First-principles data

Calculations on an isolated system of one neutral sodium atom and one neutral aluminum atom (lowest-energy state found, μ > 0 for Al(δ+) polarity) with scalar-relativistic r²SCAN yield a μ at 0.35 Å separation of -1.88 D, a μ at 0.4 Å separation of -1.98 D, a μ at 0.45 Å separation of -2.01 D, a μ at 0.5 Å separation of -2.04 D, a μ at 0.6 Å separation of -0.72 D and a μ at 0.7 Å separation of -2.12 D. Calculations on a C atom (in C6H14NSi; bonded to 3 H and C; one of 4 alike) of reacted SiH3(NiPr2) (split into C6H14NSi (on O and Ru) and 3 × H (on Ru)) on Ru(0001) with one hcp-bound O atom per four top-layer Ru atoms (2×2 periodicity) (surface concentration Γ = 0.99 nm⁻²) with PBEsol ΔSCF on r²SCAN+rVV10 geometries (remark: its lab check passed, but had no case like this; other products may be lower; the hole is probably overscreened in this small cell) yield a C 1s BE (vs. E_F, one-point calibration to experiment) of 284.47 eV. Calculations on the 12 O atoms (those within 4 Å of the defect) at an O vacancy (charge 0; the missing O was bonded to 1 In and 2 Ga; nearest metals In at 1.4 Å, Ga at 2.0 Å, Ga at 2.5 Å, Zn at 3.5 Å and Ga at 3.5 Å) in amorphous mixed oxide of indium, gallium and zinc in the atomic proportions 2:3:1 with r2SCAN (remark: not checked against measurements; a learned potential made the glass) yield a mean initial-state O 1s core-level shift (CLS) in binding energy vs. the same atoms without the defect of 0.03 eV. Calculations on the formation of Rh(CH2CHCH2)(SiH2Cl)Cl(CO)2 from Rh(CH2CHCH2)(CO)2 and SiH2Cl2 by gas-phase oxidative addition with ωB97X-D3(BJ) (remark: a species has a lower, rearranged form) yield a Hirshfeld charge of the rhodium atom in the product of 0.28 e. With HSE06 ΔSCF, we obtain for an Al atom (bonded to 6 O at 1.82 to 2.16 Å; 4.1 Å into the amorphous Al2O3 from the interface) in a stack of amorphous Al2O3 film on amorphous In3GaZn2O8 (remark: atoms' shifts narrowly missed their lab check; one small model of the interface; the frozen core made Al's shifts 12% off in test molecules) an Al 2p XPS peak shift towards higher binding energy from the average position inside the amorphous Al2O3 of 0.00 eV. Calculations on a Si atom (bonded to 2 N and 2 C) of intact adsorbed SiMe2(NMe2)2 on amorphous HfO2 surface at a coverage of 6.7 OH per nm² (surface concentration Γ = 0.84 nm⁻²) with r²SCAN on r²SCAN+rVV10 geometries (remark: one small patch, and a learned potential made the glass) yield a ground-state QTAIM charge of Si of 2.92 e, a final-state partial charge on Si from Bader analysis, including the charge of the core hole of 2.35 e and an increase in the adsorbate's Bader electron population with the core hole (an overestimate of the charge transfer) of 0.10. With ωB97M-V//ωB97X-D3(BJ), we obtain for the gas-phase protolysis CoCp2 + N2H4 → Co(NH2NH)Cp + CpH (remark: this method missed its lab check on activation energies) an enthalpy barrier at 298 K with respect to the free reactants on the doublet potential energy surface of 121.4 kJ/mol. With r²SCAN on HSE06 geometries, we obtain for Sb on Si's site in alpha-quartz SiO2 in P3221 (charge 0, spin 1/2, about C1 symmetry) a total oxygen spin population of 0.62 electrons, a total antimony spin population of 0.38 electrons and a total silicon spin population of 0.01 electrons. With r2SCAN, we obtain for an In atom (bonded to 4 O at 2.02 to 2.18 Å) in amorphous mixed oxide of indium, gallium and zinc in the atomic proportions 5:1:3 (quenched, defect-free, sample ID 3) (remark: such values missed their lab check, which had only other elements; a learned potential made the glass) a ¹¹⁵In quadrupolar coupling constant C_Q of -285 MHz and an electric field gradient asymmetry parameter of 0.68. Calculations on an H atom (neighbours Zn at 1.72 Å (which has 4 O), Zn at 1.78 Å (4 O), In at 2.43 Å (5 O); nearest O at 2.49 and 2.52 Å) at interstitial H (charge 0; as H on metal; nearest metals Zn at 1.7 Å, Zn at 1.8 Å, In at 2.4 Å, Zn at 3.2 Å and In at 3.3 Å) in amorphous indium zinc oxide with an atomic In:Zn ratio of 1:1 with r2SCAN (remark: a learned potential made the glass; the structure isn't a minimum in HSE06; this form is never the stable one in HSE06) yield a N_s↑ − N_s↓ in the atom's PAW sphere of 0.119 electrons. Calculations on acid hydrolysis of the Sn–N bond by aqueous H3O⁺ in the Sn(OH)3-NHSn(OH)3 cluster model of an oxidized tin nitride surface (hydrolysis in 1 M etchant with 3 extra explicit solvent waters) with r²SCAN-D4/SMD//B3LYP-D4 (remark: this method missed its lab check; no saddle was found, so a constrained structure stands in for it; includes the metal's uptake of water; the metal may hold too few waters; forms with a further bridge, which can be much lower, were left out) yield a G(TS) − ΣG(isolated reactants) for Sn–N bond cleavage at 25 °C of -56.4 kJ/mol. Calculations on CH2CHCHCHCHCH* → CH2CHCHCCHCH* + H* on Cu(111) with r²SCAN+rVV10//rev-vdW-DF2 (remark: not checked against measurements) yield a reaction energy E_rxn, non-interacting separate adsorbates of 0.35 eV. With HSE06 on r²SCAN geometries, we obtain for an In atom (bonded to 5 O; 2.56 Å from the defect) at interstitial H (charge +1; as a hydroxyl; nearest metals Zn at 2.3 Å, Ga at 2.5 Å, Zn at 2.5 Å, In at 2.6 Å and Zn at 2.9 Å) in amorphous mixed oxide of indium, gallium and zinc in the atomic proportions 1:1:4 (remark: such values missed their lab check, which had only other elements; a learned potential made the glass; includes a lasting rearrangement of the glass) a ¹¹⁵In quadrupolar coupling constant C_Q of 97 MHz. Calculations on an isolated pair of neutral O and Cs atoms (lowest electronic state found, head-on collision, by centre-of-mass energy) with scalar-relativistic MP2 (remark: not checked against measurements) yield a r_min at 1000 eV of 0.4772 Å and a r_min at 3000 eV of 0.3109 Å. Calculations on the formation of RuH(OH)(CO)4 from Ru(CO)4 and H2O by gas-phase oxidative addition with ωB97M-V//ωB97X-D3(BJ) yield a transmission coefficient κ (Eckart tunneling, highest TS, 100 °C) of 4.5, a transmission coefficient κ (Eckart tunneling, highest TS, 200 °C) of 2.3, a transmission coefficient κ (Eckart tunneling, highest TS, 300 °C) of 1.8 and a transmission coefficient κ (Eckart tunneling, highest TS, 400 °C) of 1.5. With r2SCAN, we obtain for fcc Ir(111) leads across roughly 5 Å of liquid-quenched TiN (mean of 3 small samples, listed from the bottom up, close-packed rows parallel, the two leads aligned) (remark: this method missed its lab check; a learned potential made the glass; the film has reacted with the leads) a rigid work of separation at the weakest rigid cut of 4.06 J m⁻² and a work of separation with relaxation, at the weakest rigid cut of 3.06 J m⁻².